Computed values

| formula | symmetry | method | density of states within about 0.4 eV of the Fermi level [states/eV per atom] |
|---|---|---|---|
| cubic IrCuAl$_{2}$ intermetallic | Fm$\bar{3}$m, #225 | AM05 | 0.374 |
| orthorhombic Sc$_{3}$Si (scandium silicide) | Pnma, #62 | r2SCAN | 1.105 |